Calculated properties

DFT-r2SCAN predicts that YSrSi3 (space group Cmcm, orthorhombic) has an unscreened plasma frequency of 3.84 eV, an RMS Fermi velocity of 4.93 ×10⁵ m/s, a ρ·λ of 18.1 ×10⁻¹⁶ Ω m², an ωp,min of 2.43 eV, a plasma frequency along the direction where it is highest of 5.15 eV and a product of bulk resistivity and mean free path (ρ0λ) along the optimal axis of 11.2 ×10⁻¹⁶ Ω m².
DFT-r2SCAN gives Zn2Pd2La3Ge4 (space group Immm, orthorhombic) an unscreened plasma frequency of 2.62 eV, an RMS Fermi velocity of 3.61 ×10⁵ m/s, a ρ·λ of 29.3 ×10⁻¹⁶ Ω m², an ωp,min of 1.71 eV, a plasma frequency along the direction where it is highest of 2.99 eV and a product of bulk resistivity and mean free path (ρ0λ) along the optimal axis of 19.3 ×10⁻¹⁶ Ω m².
DFT-r2SCAN gives GaNi12Fe3 (space group P4/mmm, tetragonal) an unscreened plasma frequency of 5.16 eV, an RMS Fermi velocity of 4.65 ×10⁵ m/s, a ρ·λ of 11.1 ×10⁻¹⁶ Ω m², an ωp,min of 4.82 eV, a plasma frequency along the direction where it is highest of 5.31 eV and a product of bulk resistivity and mean free path (ρ0λ) along the optimal axis of 10.2 ×10⁻¹⁶ Ω m².
DFT-r2SCAN predicts that Zn11CuSr (space group C2/m, monoclinic) has an unscreened plasma frequency of 5.83 eV, an RMS Fermi velocity of 8.07 ×10⁵ m/s, a ρ·λ of 12.6 ×10⁻¹⁶ Ω m², an ωp,min of 5.26 eV, a plasma frequency along the direction where it is highest of 6.78 eV and a product of bulk resistivity and mean free path (ρ0λ) along the optimal axis of 10.5 ×10⁻¹⁶ Ω m².